compound, theory, result
Fd-3m Ge(110) deposited on Imma SiB3(110), r²SCAN+rVV10 with HSE06 band edges, valence band offset ΔEv (positive if lower in SiB3) 1.14 eV; conduction band offset ΔEc (positive if lower in SiB3) -0.380 eV
R-3 BaSnF6(10-10) deposited on Fd-3m Si(100), r²SCAN+rVV10 with HSE06 band edges, valence band offset ΔEv (positive if lower in Si) -6.61 eV; conduction band offset ΔEc (positive if lower in Si) 0.0284 eV